Ag2InGaTe4 (space group I-4) / r2SCAN+rVV10 / one-dimensional r.m.s. amplitude of vibration of silver atoms at 0 K 0.054 Å / one-dimensional r.m.s. amplitude of vibration of indium atoms at 0 K 0.044 Å / one-dimensional r.m.s. amplitude of vibration of gallium atoms at 0 K 0.047 Å / one-dimensional r.m.s. amplitude of vibration of tellurium atoms at 0 K 0.042 Å
hexagonal Al3NiY3Ge2 (space group P-62m, hexagonal) / r2SCAN meta-GGA / one-dimensional r.m.s. amplitude of vibration of yttrium atoms at 0 K 0.037 Å / one-dimensional r.m.s. amplitude of vibration of nickel atoms at 0 K 0.046 Å / one-dimensional r.m.s. amplitude of vibration of aluminum atoms at 0 K 0.053 Å / one-dimensional r.m.s. amplitude of vibration of germanium atoms at 0 K 0.040 Å
orthorhombic InLa3S6 (space group P2_12_12, orthorhombic) / r2SCAN meta-GGA / one-dimensional r.m.s. amplitude of vibration of lanthanum atoms at 0 K 0.036 Å / one-dimensional r.m.s. amplitude of vibration of indium atoms at 0 K 0.042 Å / one-dimensional r.m.s. amplitude of vibration of sulfur atoms at 0 K 0.053 Å
monoclinic Eu2KI5 (space group P2_1/c, monoclinic) / r2SCAN+rVV10 / one-dimensional r.m.s. amplitude of vibration of potassium atoms at 0 K 0.076 Å / one-dimensional r.m.s. amplitude of vibration of europium atoms at 0 K 0.043 Å / one-dimensional r.m.s. amplitude of vibration of iodine atoms at 0 K 0.047 Å